First-principles data

Compound	Symmetry	System	Functional	Average outward movement of the atoms coordinating the defect site [Å]	Maximum host-atom displacement Δr_max [Å]
Mg4SeTe3	#156	neutral Mg-site vacancy (V(Mg)) (site 2 of 4), under -1% of biaxial strain in the (0001) plane (on the ordered crystal's own axes), 32-atom cell	LDA	-0.278	0.369
VNiSi	F-43m	neutral V-on-Ni antisite, 24-atom cell	PBE	0.006	0.023
Mg5Pb	R32	neutral Pb vacancy, 24-atom cell	PBEsol	-0.072	0.079
w-boron arsenide	-	neutral B-site vacancy (V(B)), 36-atom cell	PBEsol	-0.037	0.084
Zn3STe2	P3m1	neutral Te vacancy (site 3 of 4), 36-atom cell	PBEsol	-0.404	0.688
Cs3RbCl4	#65	neutral Rb on the Cs site (Rb(Cs)) (site 2 of 2), 32-atom cell	PBE	-0.052	0.054
Co4GeSi3	#146	neutral Co-site vacancy (V(Co)) (next to 6 Co, 1 Ge and 6 Si), 32-atom cell	PBEsol	-0.030	0.114
Be2ZnCd3Te6	#1	neutral Zn on the Be site (Zn(Be)) (site 2 of 2), 36-atom cell	PBEsol	0.152	0.162
rhombohedral bismuth ferrite	-	neutral Bi-site vacancy (V(Bi)), 30-atom cell	PBE	0.248	0.372
Ge3N4	P31c	neutral Ge vacancy (site 2 of 2), 28-atom cell	PBEsol	0.047	0.303
cubic antiperovskite Na3OCl	-	neutral O-site vacancy (V(O)), 40-atom cell	r2SCAN	0.056	0.056
ZrTiN2	#65	neutral N-site vacancy (V(N)) (site 2 of 4), 32-atom cell	r2SCAN	0.052	0.103
TiCo2Mn	Fm-3m	neutral Co-on-Mn antisite, 32-atom cell	LDA	0.031	0.055
In2AlAs3	#119	neutral As-site vacancy (V(As)) (next to 4 In), 30-atom cell	r2SCAN	-0.364	0.442
PZT 50/50	#25	neutral Pb-site vacancy (V(Pb)), 30-atom cell	PBEsol	0.212	0.784
Ga2AlP3	P3m1	neutral Al vacancy (site 1 of 2), 36-atom cell	PBEsol	-0.228	0.232